sodium beryllium sulfide (Na<sub>2</sub>Be<sub>3</sub>S<sub>4</sub>) (space group P-6m2)
functional: GGA-PBEsol
average volume per atom: 19.9 A^3/atom